{"formula": "SrInSnH", "sg": "P3m1", "xc": "DFT (r2SCAN)", "maximum zone-centre vibrational frequency of the computational cell [cm⁻¹]": 1141}